| Formula | Symmetry | Functional | Computed smallest direct gap [eV] |
|---|---|---|---|
| Ba2TiSnO6 | P4/mmm | WC | 2.748 |